crystal  method  remark  amorphous limit of thermal conductivity (Cahill–Pohl) at 300 K [W/(m K)]  high-temperature k_min from the Cahill model [W/(m K)]  P-wave velocity V_P [km/s]  transverse elastic wave velocity [km/s]
amorphous Ti0.67Ge0.33O2  r²SCAN+rVV10  a learned potential made the glass  0.98  1.1  5.20  2.80
amorphous SiNH (atomic ratio Si:N:H = 50:10:40, 1.798 g/cc)  r²SCAN+rVV10  a learned potential made the glass; the alloy has partly unmixed  0.99  1.1  5.55  3.27